ordered Mn₃Al₀.₂₅Ga₀.₇₅ (#229) by DFT-PBEsol -> heat of formation 0.0 eV per atom
SeTe₅Zn₆ (#25), Al dopant on a Zn site (site 1 of 4), 1-in-12 replacement by vdW-DF-cx (remark: doubtful: it includes the strain energy of another functional's geometry) -> ΔE_sub 0.8 eV
NbPdSi (Pnma), (110) surface, 8.1 Å film by DFT-HSE06 -> N(E) within ~0.2 eV of EF 0.477 states/eV per atom
Cs2IrPdO6 (P-3m1) by vdW-DF-C09 (remark: not the ground state) -> computed energy separation between the highest filled and lowest empty states 0.055 eV
Pb4SnSe5 (C2/m), (110) surface, 8.1 Å film by DFT-r2SCAN -> surface energy γ 0.4 J m-2
RuPSe (P21/c), (010) surface, 5.9 Å film by PET-OMAD-S (machine-learned potential) -> surface energy γ 1.3 J m-2
Cs₂H₆MnNa (#164), neutral Na vacancy, 60 atoms per supercell by DFT-HSE06 (remark: doubtful: the run may have ended in a false, metastable or unconverged electronic or spin state) -> computed largest energy gap near the Fermi level 2.080 eV, computed energy separation between the highest filled and lowest empty states 2.080 eV, maximum local spin moment 2.010 μ_B
Ag₂CsRbTe₄Zr (#3), P dopant on a Te site (site 1 of 2), 1-in-16 replacement by DFT (LDA) (remark: doubtful: the moment doesn't fit the electron count, so bands are partly filled on this k-mesh) -> M_tot per cell 0.754 μ_B, maximum local spin moment 0.387 μ_B
Y2BiTe (R-3m), (11-20) surface, 4.4 Å film by DFT-PBEsol -> electron work function 3.4 eV
AgAu₄ (#12) by DFT-r2SCAN -> lattice constant a 9.160 Å, b lattice parameter 4.141 Å, cell length c 6.478 Å
CaO₈TeZr₂ (#65), S dopant on an O site (next to 1 Ca, 1 Te and 1 Zr), 1-in-16 replacement by DFT-HSE06 -> computed largest energy gap near the Fermi level 3.281 eV, computed energy separation between the highest filled and lowest empty states 3.281 eV
2Ha-tantalum diselenide, Ru dopant on a Ta site, 1-in-8 replacement by DFT (LDA) -> N(E) within ~0.4 eV of EF 0.482 states/eV per atom, M_tot per cell 0.005 μ_B, maximum local spin moment 0.001 μ_B
Co3NiPt4 (I4/mmm) by EAM (force field) -> Hill-averaged shear modulus GH 63.68 GPa, Hill Young's modulus EH 174.9 GPa, highest Gamma-point phonon wavenumber of the calculated cell 245.4 cm⁻¹, formation energy referenced to the P4/mmm phases of CoPt and NiPt 0.707 meV per atom, Voigt-Reuss-Hill Poisson ratio ν_VRH 0.373, aggregate compressional wave velocity VP 4.373 km s⁻¹
C₂HfSb₂Sc₃ (11-20) surface (#156), 6.7 Å slab by DFT-r2SCAN (remark: doubtful: the gap is so narrow that the bands may be crossed or inverted) -> computed E_gap 0.1 eV
FeMnNi₄Pd₂ (#25), neutral Ni vacancy (site 1 of 4), 32 atoms per supercell by DFT-r2SCAN -> N(E) within ~0.4 eV of EF 0.573 states/eV per atom, spin polarisation in the vicinity of the Fermi level -48.27 %, M_tot per cell 41.41 μ_B, maximum local spin moment 3.870 μ_B
Sc2S3, sheet by HSEsol -> valence band maximum below the vacuum level 7.8 eV
BaPt2Zn2 (I4/mmm), (100) surface, 8.6 Å film by HSE12s -> electron work function 3.3 eV
Cu₂HgMg₁₅Rh₃ (#12) by DFT-r2SCAN -> heat of formation -0.2 eV per atom
B₂NbNi (#62), Al dopant on a Ni site, 25% Al doping by DFT-r2SCAN -> N(E) within ~0.4 eV of EF 0.289 states/eV per atom
In₂La₂NiPt₃ (11-20) surface (#156), 11.4 Å slab by HISS -> N(E) within ~0.2 eV of EF 0.366 states/eV per atom
InSbTe₂ (#11), freestanding sheet, 1 monolayer by BEEF-vdW -> electron work function 4.2 eV
ordered In₀.₅Al₀.₅P₀.₇₅Sb₀.₂₅ (#8) by DFT-HSE06 -> lattice constant a 13.64 Å, b lattice parameter 4.113 Å, cell length c 7.194 Å, density 4.166 g/cm3, avg. NN distance rNN 2.462 Å, avg. distance from P to its 4 NNs 2.478 Å
BaZrN2 (P4/nmm), (100) surface, 6.2 Å film by DFT-PBEsol -> valence band maximum below the vacuum level 2.7 eV
ordered In₀.₇₅Ga₀.₂₅Se₀.₅S₀.₅ (#156), neutral In vacancy (site 2 of 6), 48 atoms per supercell by DD-r2SCANH -> computed largest energy gap near the Fermi level 0.919 eV, computed energy separation between the highest filled and lowest empty states 0.000 eV